Computed values

Formula	Space group	Method	Calculated band gap [eV]
Y$_2$Br$_3$	No. 12	HSE06	1.17